Calculated properties

Calculations on Rb2Te (P63/mmc) with HSE yield a theoretical Eg^dir of 2.18 eV.
With rev-vdW-DF2, we obtain for trigonal O8 Re2 Zn1 (P-3m1, No. 164) an enthalpy of formation of -1.69 eV per atom.
Calculations on Nb3SeS3 (P63/m) with derived from the RPA on formation and cohesion (on r2SCAN's orbitals) yield a −ΔHf per unit mass (RPA) of 1.725 kJ/g.
Calculations on Bi2Ge3Se6 (R-3m) with HSE yield a theoretical Eg^dir of 0.65 eV and a theoretical SOC-corrected band gap of 0.26 eV.
With GGA-PBEsol, we obtain for tetragonal Al1 Co1 Ga4 (I4/mcm, No. 140) a K0 of 101 GPa.
Calculations on triclinic LiC3H2N7·H2O (P-1, No. 2) with HSE yield a theoretical band gap of 4.96 eV.
Calculations on trigonal Si1 Sn1 Te3 (P-31m, No. 162) with HSE yield a theoretical band gap of 0.00 eV.
Calculations on RbNaPbO3 (C2/c) with r2SCAN+rVV10 yield a ρ of 5.95 g/cm^3, an energy above the lowest-energy combination of other phases of 36 meV per atom and a cohesive energy of the solid of 3.68 eV per atom.
With r2SCAN+rVV10, we obtain for a (001)-oriented surface of tetragonal Al2 Mn1 Te4 (I-42m, No. 121) (remark: may be polar) a surface energy σ of 0.63 J/m2.
Calculations on tetragonal Cd1 P4 Si2 Zn1 (I-4, No. 82) with HSE yield an enthalpy of formation of -0.32 eV per atom.
Calculations on a (12-32)-oriented surface of rhombohedral Al2 O3 (R-3, No. 148) with r²SCAN yield a surface energy σ of 1.70 J/m2. In the lab, Al2 O3 (phase not stated) shows a mean surface energy of 0.905 J/m² (polycrystal).
Calculations on Ti6Ga2C (P4/mmm) with r²SCAN yield a net magnetic moment μ of 0.00 μ_B/atom.